Simulation summary

formula	space group	functional	mean free path of electrons at 300 K in r2SCAN [nm]
Tm3Ru	Pnma	phonons alone in r2SCAN, at 300 K	3.6
Y2Rh9B6	P6/mmm	phonons alone in r2SCAN, at 300 K	23.1
Sr2Pd2Ag15	#166	phonons alone in r2SCAN, at 300 K	19.0
Hf3Al4C6	R-3m	phonons alone in r2SCAN, at 300 K	12.0